Calculated properties

Q: What does HSE06 hybrid DFT give for Rb2Zn2O3 [P21/c]?
A: The calculated E_g (direct) is 3.05 eV, the calculated band-gap energy (incl. SOC) is 3.05 eV, the mass density is 5.20 g cm⁻³ and the E_compound − E_competing phases is 57 meV per atom.

Q: What does HSE06 hybrid DFT give for BaSrNF [R3m, No. 160]?
A: The calculated E_g (direct) is 2.50 eV and the calculated band-gap energy (incl. SOC) is 2.44 eV.

Task: estimate the HSE06 hybrid DFT result for gallium titanium tin oxide (Ga2Ti2Sn2O9) [Pbam, No. 55].
Answer: calculated E_g (direct) 2.27 eV and calculated band-gap energy (incl. SOC) 2.16 eV

Q: What does r2SCAN meta-GGA give for Ag2HgGeS4 [Pc]?
A: The calculated E_g (direct) is 0.87 eV.

Q: What does HSE06 hybrid DFT give for Ba2Be2ZrO6 [C2/m]?
A: The calculated E_g (direct) is 5.95 eV.

Task: estimate the HSE06 hybrid DFT result for CsY2AuO4 [P-3m1].
Answer: calculated E_g (direct) 3.06 eV and calculated band-gap energy (incl. SOC) 2.82 eV

Q: What does HSE06 hybrid DFT give for PbBi4Si5O18 [Pm, No. 6]?
A: The calculated E_g (direct) is 3.36 eV.

Q: What does HSE06 hybrid DFT give for barium hafnium nitride (BaHf4N6) [Cmmm, No. 65]?
A: The calculated E_g (direct) is 2.24 eV and the calculated band-gap energy (incl. SOC) is 2.19 eV.

Task: estimate the GGA-PBEsol result for InSbO4 [P4/m, No. 83].
Answer: calculated E_g (direct) 1.55 eV

Task: estimate the HSE06 hybrid DFT result for AlSiS3 [P-1, No. 2].
Answer: calculated E_g (direct) 3.43 eV

Q: What does HSE06 hybrid DFT give for Tl2InAlP4 [I-4]?
A: The calculated E_g (direct) is 1.05 eV and the calculated band-gap energy (incl. SOC) is 1.01 eV.

Task: estimate the HSE06 hybrid DFT result for Fe2Ga(AsO4)3 [C2, No. 5].
Answer: calculated E_g (direct) 4.56 eV, mass density 3.66 g cm⁻³ and E_compound − E_competing phases 4 meV per atom

In experiments on MgSe (zinc blende, F-43m), the band gap is 4.05 eV (300 K).
Task: estimate the HSE06 hybrid DFT result for MgSe [P4/nmm].
Answer: calculated E_g (direct) 2.95 eV and calculated band-gap energy (incl. SOC) 2.91 eV

Task: estimate the HSE06 hybrid DFT result for Li2YSiN3 [C2/m, No. 12].
Answer: calculated E_g (direct) 3.69 eV and calculated band-gap energy (incl. SOC) 3.58 eV

Q: What does HSE06 hybrid DFT give for Bi2O2Te [I4/mmm, No. 139]?
A: The calculated E_g (direct) is 1.71 eV, the calculated band-gap energy (incl. SOC) is 0.06 eV, the mass density is 9.56 g cm⁻³ and the E_compound − E_competing phases is 9 meV per atom.

Task: estimate the r²SCAN+rVV10 result for ordered Mg0.25Hg0.75S [P-43m, No. 215].
Answer: calculated E_g (direct) 0.76 eV

In the lab, SiC (3C, F-43m) shows a smallest direct gap of 6.0 eV (298 K).
Q: What does HSE06 hybrid DFT give for SiC [Cmc21]?
A: The calculated E_g (direct) is 3.79 eV.

Task: estimate the HSE06 hybrid DFT result for scandium niobium oxide (ScNb3O6) [R-3, No. 148].
Answer: calculated E_g (direct) 1.04 eV

Task: estimate the HSE06 hybrid DFT result for thorium aluminum carbide (ThAl4C4) [P2/m, No. 10].
Answer: calculated E_g (direct) 0.72 eV and calculated band-gap energy (incl. SOC) 0.67 eV

Q: What does HSE06 hybrid DFT give for Rb2Zn2ThSeS4 [C2/m, No. 12]?
A: The calculated E_g (direct) is 2.02 eV and the calculated band-gap energy (incl. SOC) is 2.00 eV.

Task: estimate the HSE06 hybrid DFT result for Na2ZnSi2P4 [P-4m2, No. 115].
Answer: calculated E_g (direct) 1.02 eV

Q: What does HSE06 hybrid DFT give for ordered Sn0.75Ge0.25S2 [P2/m, No. 10]?
A: The calculated E_g (direct) is 2.16 eV.

Q: What does HSE06 hybrid DFT give for Na2Mg5Al18O32F2 [R-3m, No. 166]?
A: The calculated E_g (direct) is 5.77 eV.

Task: estimate the HSE06 hybrid DFT result for cesium sodium lutetium telluride (CsNaLu2Te4) [Cmcm, No. 63].
Answer: calculated E_g (direct) 2.14 eV and calculated band-gap energy (incl. SOC) 1.53 eV

As measured, BeSiN2 (wurtzite, P63mc) has a density of 3.24 g/cm³ (X-ray density).
Task: estimate the HSE06+D3 result for chalcopyrite BeSiN2 [I-42d, No. 122].
Answer: calculated E_g (direct) 4.88 eV, mass density 3.35 g cm⁻³ and E_compound − E_competing phases -151 meV per atom

Task: estimate the HSE06 hybrid DFT result for CdIn2GeAs4 [I-42m, No. 121].
Answer: calculated E_g (direct) 0.47 eV and calculated band-gap energy (incl. SOC) 0.38 eV

Task: estimate the HSE06 hybrid DFT result for Ca2Hf3O8 [P-1].
Answer: calculated E_g (direct) 5.40 eV and mass density 7.01 g cm⁻³

Task: estimate the r2SCAN meta-GGA result for Rb4Mg4RhBi3 intermetallic [C2/m, No. 12].
Answer: calculated E_g (direct) 0.82 eV

Task: estimate the HSE06 hybrid DFT result for yttrium fluoride (YF3) [P-3c1, No. 165].
Answer: calculated E_g (direct) 10.02 eV

Task: estimate the HSE06 hybrid DFT result for magnesium titanium selenide (Mg6TiSe8) [Fm-3m, No. 225].
Answer: calculated E_g (direct) 1.93 eV

Task: estimate the HSE06 hybrid DFT result for K2H(CN) [R3m, No. 160].
Answer: calculated E_g (direct) 4.77 eV

Task: estimate the HSE06 hybrid DFT result for barium silver oxide (BaAgO2) [Pnma, No. 62].
Answer: calculated E_g (direct) 1.28 eV